[HSE06 on r2SCAN geometries] a-InGaZnO₄ cooled at a rate of 270 × 10¹² K/s, O atom (bonded to 3 In and 1 Ga; 2.75 Å from the defect) at an O vacancy (charge 0; the missing O was bonded to 2 In and 2 Zn; nearest metals Zn at 1.7 Å, In at 1.9 Å, In at 2.1 Å, Zn at 2.6 Å and Zn at 3.2 Å) (remark: such values missed their lab check; a learned potential made the glass): oxygen-17 quadrupolar coupling C_Q = -2.92 MHz